First-principles data

Task: estimate the DFT (PBEsol) result for TaW<sub>3</sub>Mo<sub>4</sub>Ru<sub>4</sub>Pt<sub>4</sub> (Immm, No. 71) (-4.5% equibiaxial strain in (001), other strain components zero).
Answer: DOS within ~0.4 eV of E<sub>F</sub> 0.613 states/eV per atom, E<sub>strain</sub> 150.3 meV atom⁻¹ and direction-averaged in-plane stress σ<sub>ip</sub> (positive for tension) -40.39 GPa

Task: estimate the rVV10 result for C12H16Cl2AgN4O8 (P-1).
Answer: DOS within ~0.4 eV of E<sub>F</sub> 0.066 states/eV per atom, Hill shear modulus 6.45 GPa, Young's modulus (Voigt–Reuss–Hill average) 17.34 GPa and ν (Hill average) 0.344

Task: estimate the rev-vdW-DF2 result for ordered Hf<sub>0.6</sub>Ti<sub>0.4</sub>Se<sub>1.4</sub>Te<sub>0.6</sub> (P3m1, No. 156).
Answer: DOS within ~0.4 eV of E<sub>F</sub> 0.349 states/eV per atom

Q: What does r2SCAN meta-GGA give for Li<sub>7</sub>Mn<sub>5</sub>O<sub>12</sub> (P2/m, No. 10) ((100) in-plane biaxial strain of -3%) (remark: doubtful: the run may have ended in a false, metastable or unconverged electronic or spin state)?
A: The DOS within ~0.4 eV of E<sub>F</sub> is 0.330 states/eV per atom, the spin polarisation of the electronic states near the Fermi level is 33.75 % and the largest on-site spin moment is 3.502 μB.

Task: estimate the HISS result for Cu<sub>9</sub>AuSn<sub>2</sub> (P4/mmm, No. 123).
Answer: DOS within ~0.4 eV of E<sub>F</sub> 0.211 states/eV per atom

Q: What does HSE06 hybrid DFT give for Ni<sub>2</sub>PdAuSn<sub>2</sub> (P4/nmm, No. 129)?
A: The DOS within ~0.4 eV of E<sub>F</sub> is 0.422 states/eV per atom.

Task: estimate the r2SCAN-L result for Co<sub>5</sub>Al<sub>6</sub> (Immm, No. 71) (uniaxially strained by +1.6% along [100], zero transverse strain).
Answer: DOS within ~0.4 eV of E<sub>F</sub> 0.443 states/eV per atom

Q: What does HSE06 hybrid DFT give for L12 CrPd<sub>3</sub>?
A: The DOS within ~0.4 eV of E<sub>F</sub> is 0.700 states/eV per atom, the spin polarisation of the electronic states near the Fermi level is -20.35 % and the largest on-site spin moment is 3.866 μB.

Task: estimate the HLE17 result for CuCrO<sub>4</sub> (Cmcm, No. 63) (uniaxial [100] strain of +1.6%) (remark: doubtful: this method may have relaxed the cell to another structure than the given one).
Answer: DOS within ~0.4 eV of E<sub>F</sub> 0.298 states/eV per atom

Q: What does r2SCAN+rVV10 give for V2MoS6 (P-1)?
A: The DOS within ~0.4 eV of E<sub>F</sub> is 0.384 states/eV per atom, the spin polarisation of the electronic states near the Fermi level is 43.97 % and the largest on-site spin moment is 1.111 μB.

Q: What does revTPSS give for GeSn<sub>11</sub> (P31m, No. 157)?
A: The DOS within ~0.4 eV of E<sub>F</sub> is 0.093 states/eV per atom.

Task: estimate the HSE06 hybrid DFT result for RuIrNi<sub>3</sub>Al<sub>5</sub> (P-1, No. 2) (67% unlike-species pairs, P-1 ordering).
Answer: DOS within ~0.4 eV of E<sub>F</sub> 0.365 states/eV per atom

Q: What does vdW-DF-C09 give for Nb<sub>2</sub>WCo<sub>5</sub>Ni<sub>4</sub> (Pmm2, No. 25)?
A: The DOS within ~0.4 eV of E<sub>F</sub> is 0.655 states/eV per atom.

Q: What does OFR2 give for Co2Rh3NiAl6 (Pm)?
A: The DOS within ~0.4 eV of E<sub>F</sub> is 0.445 states/eV per atom.

Q: What does r2SCAN+rVV10 give for Hf<sub>3</sub>CrSe<sub>8</sub> (P-3m1, No. 164)?
A: The DOS within ~0.4 eV of E<sub>F</sub> is 0.321 states/eV per atom, the spin polarisation of the electronic states near the Fermi level is 32.68 % and the largest on-site spin moment is 3.014 μB.

Q: What does optB86b-vdW give for ordered In<sub>0.625</sub>Ga<sub>0.375</sub>As (C2/m, No. 12) (remark: doubtful)?
A: The DOS within ~0.4 eV of E<sub>F</sub> is 0.503 states/eV per atom.

Task: estimate the DFT (PBEsol) result for CoGaGe (Pnma, No. 62).
Answer: DOS within ~0.4 eV of E<sub>F</sub> 0.593 states/eV per atom

Task: estimate the HSE06+D3(BJ) result for C<sub>10</sub>H<sub>6</sub>Br<sub>2</sub>AgI<sub>4</sub>N<sub>2</sub> (P-1, No. 2) (cell parameters taken from C<sub>10</sub>H<sub>6</sub>Br<sub>2</sub>CuI<sub>4</sub>N<sub>2</sub>) (remark: doubtful: a missing or small moment may come from starting with too little spin, or none).
Answer: DOS within ~0.4 eV of E<sub>F</sub> 0.112 states/eV per atom

Task: estimate the DFT-LDA result for SrMn<sub>2</sub>N<sub>3</sub> (Cmcm, No. 63).
Answer: DOS within ~0.4 eV of E<sub>F</sub> 0.589 states/eV per atom

Task: estimate the DFT-LDA result for Ag<sub>8</sub>In<sub>3</sub> (C2/m, No. 12) (sheared by +2.4% between the [100] and [010] axes).
Answer: DOS within ~0.4 eV of E<sub>F</sub> 0.279 states/eV per atom

Q: What does rSCAN give for Nb<sub>2</sub>Co<sub>2</sub>GeGa (Pmc2<sub>1</sub>, No. 26)?
A: The DOS within ~0.4 eV of E<sub>F</sub> is 0.661 states/eV per atom.

Q: What does DFT (PBEsol) give for Sn6GePb5 (P3m1)?
A: The DOS within ~0.4 eV of E<sub>F</sub> is 0.268 states/eV per atom.

Q: What does DFT-LDA give for Sr<sub>6</sub>AgPt (R-3, No. 148)?
A: The DOS within ~0.4 eV of E<sub>F</sub> is 0.603 states/eV per atom.

Q: What does DFT (PBEsol) give for SrCoGaO<sub>6</sub> (P-31c, No. 163) (remark: doubtful: two programs disagree under PBEsol)?
A: The DOS within ~0.4 eV of E<sub>F</sub> is 0.591 states/eV per atom and the spin polarisation of the electronic states near the Fermi level is -86.15 %.